DFT results

the transition state of the gas-phase abstraction Ga(C2H5)3 + H → Ga(C2H4)(C2H5)2 + H2 (doublet path) was studied in ωB97X-D3(BJ), where its C-H distance (breaking bond) equals 1.28 Å, its C-H Mayer bond order (breaking bond) equals 0.59, its H-H distance (forming bond) equals 1.06 Å and its H-H Mayer bond order (forming bond) equals 0.35. the reactant complex of the gas-phase abstraction Ru(EtCp)2 + CH3 → Ru(cyclo[C(CH2CH2)CHCHCHCH])(EtCp) + CH4 (doublet) was studied in ωB97X-D3(BJ), where its C-H distance (bond that the reaction breaks) equals 1.10 Å, its C-H Mayer bond order (bond that the reaction breaks) equals 0.97, its C-H distance (bond that the reaction forms) equals 3.52 Å and its C-H Mayer bond order (bond that the reaction forms) equals 0.00. Within ωB97X-D3(BJ), the oxidative addition (OA) saddle point of the gas-phase reaction W(CO)5 + CH4 → WH(CH3)(CO)5 (on the S = 0 spin surface) is found to have a C-H distance (breaking bond) of 1.78 Å, a C-H Mayer bond order (breaking bond) of 0.20, a W-C distance (forming bond) of 2.37 Å, a W-C Mayer bond order (forming bond) of 0.73, a W-H distance (forming bond) of 1.72 Å and a W-H Mayer bond order (forming bond) of 0.61. Within ωB97X-D3(BJ), the transition state of the gas-phase abstraction Ir(MeCp)(cod) + H → Ir(cyclo[CH2CH2CHCHCH2CHCHCH])(MeCp) + H2 (doublet path; cod: 1,5-cyclooctadiene) is found to have a C-H distance (breaking bond) of 1.30 Å, a C-H Mayer bond order (breaking bond) of 0.53, a H-H distance (forming bond) of 1.00 Å and a H-H Mayer bond order (forming bond) of 0.43. Within ωB97X-D3(BJ), the transition state of the gas-phase abstraction Rh(cod)Cp + CH3 → Rh(cyclo[CH2CH2CHCHCH2CHCHCH])Cp + CH4 (doublet path; cod: 1,5-cyclooctadiene) is found to have a C-H distance (breaking bond) of 1.28 Å, a C-H Mayer bond order (breaking bond) of 0.56, a C-H distance (forming bond) of 1.44 Å and a C-H Mayer bond order (forming bond) of 0.48. Within ωB97X-D3(BJ), the transition state of the gas-phase abstraction Sc(MeCp)3 + H → Sc(cyclo[C(CH2)CHCHCHCH])(MeCp)2 + H2 (doublet pathway) is found to have a C-H distance (breaking bond) of 1.28 Å, a C-H Mayer bond order (breaking bond) of 0.58, a H-H distance (forming bond) of 1.04 Å and a H-H Mayer bond order (forming bond) of 0.35. Within ωB97X-D3(BJ), gaseous CHF2Cl⁻ (doublet, in loosely held pieces, anion of: chlorodifluoromethane) is found to have a C-H distance of 1.107 Å, a shortest C-F distance of 1.345 Å and a C-Cl distance of 3.364 Å. the gas-phase reaction Si(CH3)2(N(CH3)2)2 + Si(O)(OSiH3)3 → Si(CH3)2(N(CH3)2)(N(CH2)(CH3)) + Si(OH)(OSiH3)3 (second reactant: a molecular model of a non-bridging oxygen, which is an Si-O radical; surface modeled: silica) was studied in ωB97X-D3(BJ), where its C-H distance (reacting bond in the first reactant) equals 1.11 Å, its C-H Mayer bond order (reacting bond in the first reactant) equals 0.95 and its Hirshfeld charge on the C at the reaction site in the first reactant equals -0.07 e.